MACE-MPA-0+D3(BJ) (machine-learned potential) gives neutral Li at an interstitial site in AlGa5In2P8 (P3m1) (48-atom cell, chemical potentials of the pure elements) a ΔEf of -0.26 eV.